Simulation summary

When RbCsMgBrCl3 (I4mm) (+2% biaxial strain in the (001) plane) is calculated with SCAN+rVV10, the energy difference ΔE with respect to the unstrained lattice is 3.353 meV per atom and the mean biaxial stress (tension positive) is 0.933 GPa.
When rutile SnO2 (P42/mnm) (+1.6% uniaxial strain along [110], other dimensions held) is calculated with AM05, the energy difference ΔE with respect to the unstrained lattice is 3.226 meV per atom and the uniaxial stress (tension positive) is 5.651 GPa.
When MgCdHg4Te6 (P3m1) (+1.5% biaxial strain in the (0001) plane) is calculated with r2SCAN, the energy difference ΔE with respect to the unstrained lattice is 3.453 meV per atom and the mean biaxial stress (tension positive) is 0.974 GPa.
We ran LDA on NaCl-type tin selenide (uniaxial strain ε = -1.2% along [110]) and found that its energy difference ΔE with respect to the unstrained lattice is 0.812 meV per atom and its uniaxial stress (tension positive) is -0.764 GPa.